crystal; space group; functional; mass per unit volume [g/cc]; energy relative to competing phases [meV atom⁻¹]; atomisation energy per atom [eV per atom]; DOS at EF [per eV per atom]
Ni₃Hf₂Ge₄; Cmce, no. 64; r2SCAN meta-GGA; 10.51; 81; 5.20; 0.42